Calculated properties

1. monoclinic ZrO2, interstitial N, spin-polarized, total moment 1 μB at charge state +4 and 0 μB at charge state +3, not the lowest-energy structure but a metastable one at charge state +4: HISS (remark: one charge is never the lowest (negative U); the host also self-traps holes; such values missed their lab check) vertical absorption energy for exciting a valence band electron to the defect at charge +4 1.96 eV
2. 4H-SiC, interstitial F neighboring Cl substituting for C, at the h site of C, total magnetic moment 0 μ_B for q = 0 and 1 μ_B for q = -1, metastable configuration for q = 0: DFT-HSE06 (remark: a lower electronic state was found; such energies were too low in their lab check) vertical photoionization energy for electron emission from charge state -1 0.76 eV, photon energy of vertical emission on hole capture at charge -1, if radiative 2.38 eV
3. HfZrO4 in Pc, La on Zr's site, net spin 3 μB at charge +2 and 2 μB at charge +1: DFT-r2SCAN (remark: the same atoms are lower as another defect; the spin is unsure; one charge would lose its carrier to a band; the host also self-traps holes; such energies were too low in their lab check) vertical absorption energy for exciting a valence band electron to the defect at charge +2 0.72 eV
4. cubic InP in #216, P-on-In antisite defect, spin-polarized, total moment 1 μB at charge state +1 and 0 μB at charge state 0, not the lowest-energy structure but a metastable one at charge state 0: DFT-HSE06 (remark: such energies were too low in their lab check) vertical photoionization energy for electron emission from charge state 0 0.46 eV, photon energy of vertical emission on hole capture at charge 0, if radiative 0.89 eV, vertical absorption energy for exciting a valence band electron to the defect at charge +1 1.34 eV
5. cubic In2O3, Pd substituting for In, In site with O coordination number 6 and average bond distance 2.18 Å, supercell moment 0 μB for charge +1, 1 μB for charge 0: HISS (remark: such values missed their lab check) vertical photoionization energy for electron emission from charge state 0 2.42 eV
6. β-Ga2O3, Mo substituting for Ga, Ga site, CN = 6 (O), d_avg = 2.00 Å, M = 0 μB (q = +3), 1 μB (q = +2), metastable at q = +3: DFT-r2SCAN (remark: the host also self-traps holes; such energies were too low in their lab check) vertical absorption energy for exciting a valence band electron to the defect at charge +3 1.50 eV
7. hexagonal La2O3 in P-3m1, C on La's site, net spin 1 μB at charge -4 and 0 μB at charge -5: DFT-HSE06 (remark: the same atoms are lower as another defect; an unsure charge correction; such energies were too low in their lab check) vertical photoionization energy for electron emission from charge state -5 1.92 eV
8. alpha-Al2O3 in #167, missing O atom neighboring Ga substituting for Al, μ_tot(q = -1) = 1 μB, μ_tot(q = -2) = 0 μB: HISS (remark: such values missed their lab check) vertical photoionization energy for electron emission from charge state -2 3.05 eV, photon energy of vertical emission on hole capture at charge -2, if radiative 6.40 eV